Calculated properties

r²SCAN+U gives CaNiGe2O6 (P21/c, no. 14) an average Bader charge of Ca of 1.65 e, an average Bader charge of Ni of 1.36 e, an average Bader charge of Ge of 2.46 e and an average Bader charge of O of -1.32 e.
r²SCAN+rVV10 predicts that La6Sb3As2P (C2/m, no. 12) has an average Bader charge of La of 1.64 e, an average Bader charge of Sb of -1.56 e, an average Bader charge of As of -1.69 e and an average Bader charge of P of -1.76 e.
r2SCAN gives LaYCuAg (P4mm, no. 99) an average Bader charge of La of 1.20 e, an average Bader charge of Y of 1.56 e, an average Bader charge of Cu of -1.41 e and an average Bader charge of Ag of -1.35 e.
r2SCAN predicts that Ta4Mn5Al (P4/mmm, no. 123) has an average Bader charge of Ta of 0.66 e, an average Bader charge of Mn of -0.60 e and an average Bader charge of Al of 0.35 e.